## Imm2 Cu2SnTe3(010) on I4/m Ba2CaWO6(112)
r2SCAN+rVV10 results
remark: this method failed a lab check: work of separation
work of separation W$_{sep}$: 0.675 J/m²

## P6/mmm TaB2(10-11) on Fm-3m Cu(111), fit 2
r2SCAN+rVV10 results
work of separation W$_{sep}$: 3.28 J/m²
smallest cross-interface atomic separation: 2.10 angstrom
contact potential: -0.428 eV

## Cmcm BaCu4S3(010) on P4/nmm LaOCl(001)
r2SCAN+rVV10 results
work of separation W$_{sep}$: 0.328 J/m²
smallest cross-interface atomic separation: 3.03 angstrom
interface dipole: -0.222 eV

## tetragonal SrS$_2$ (112)/B1 MgO (100)
r2SCAN+rVV10 with HSE06 band edges results
barrier height for holes going from the film to the substrate: 2.38 eV
barrier height for electrons going from the substrate to the film: -1.94 eV

## B2 TmTl (100) on top of tetragonal Ba$_4$As$_2$O (001)
r2SCAN+rVV10 with HSE06 band edges results
remark: this method failed a lab check: a barrier's change between two metals on one substrate; 4f levels left out
electron Schottky barrier: -0.350 eV
hole Schottky barrier: 1.48 eV

## F-43m DyNiSb(110) on Fd-3m Si(110)
r2SCAN+rVV10 results
work of separation W$_{sep}$: 2.24 J/m²
smallest cross-interface atomic separation: 2.28 angstrom
interface dipole: -1.39 eV

## monoclinic La$_2$Si$_2$O$_7$ (011)/scheelite-type CaZnF$_4$ (001)
r2SCAN+rVV10 with HSE06 band edges results
barrier height for holes going from the film to the substrate: 2.36 eV
barrier height for electrons going from the substrate to the film: 1.48 eV

## body-centered cubic Nb (110)/orthorhombic CaSc$_2$O$_4$ (001) junction
r2SCAN+rVV10 results
remark: this method failed a lab check: work of separation
work of separation W$_{sep}$: 1.90 J/m²